First-principles data

Q: What does r2SCAN give for a neutral Al vacancy (13-fold site) in Ir3Al4 (R-3m) (28-atom cell)?
A: The DOS within ~0.4 eV of EF is 0.402 states/eV per atom.

Task: estimate the rVV10 result for the neutral point defect Zr_Se (site 2 of 4) in Zr2TiS2Se4 (P3m1) (cell size N_atoms = 36) (remark: doubtful: a label or description may not fit the structure that was computed).
Answer: DOS within ~0.4 eV of EF 0.544 states/eV per atom

Task: estimate the rev-vdW-DF2 result for the neutral point defect v_Sc (next to 1 In, 7 Pd and 6 Sc) in Sc6Pd5In (C2/m) (cell size N_atoms = 24).
Answer: DOS within ~0.4 eV of EF 0.729 states/eV per atom

Task: estimate the N12 result for the neutral point defect Ni_Cu in Co2NiCuAl4 (P4/mmm) (cell size N_atoms = 32).
Answer: DOS within ~0.4 eV of EF 0.544 states/eV per atom, spin polarization near the Fermi level -3.19 %, total spin moment ms of the cell 2.382 μ_B and largest on-site spin moment 0.279 μ_B

Task: estimate the PBEsol result for PdNi2 (Immm).
Answer: DOS within ~0.4 eV of EF 1.484 states/eV per atom, spin polarization near the Fermi level -63.18 %, Hill-averaged shear modulus GH 82.88 GPa, polycrystalline Young's modulus (Hill) 220.2 GPa, largest on-site spin moment 0.724 μ_B and Poisson's ratio (Hill) 0.328

Task: estimate the r2SCAN+rVV10 result for Pb substituting for Ca (13-fold site) in Ca4In2O (I41/amd) (1 in 16).
Answer: DOS within ~0.4 eV of EF 0.321 states/eV per atom

Task: estimate the HSEsol result for the neutral point defect Nb_Mo in NbMoPt2Al4 (Pmm2) (cell size N_atoms = 32) (remark: doubtful: a reported test of magnetic order or of stability may not show what is said of it).
Answer: DOS within ~0.4 eV of EF 0.402 states/eV per atom

Task: estimate the LDA result for InAl3B4As8 (Cm).
Answer: DOS within ~0.4 eV of EF 0.094 states/eV per atom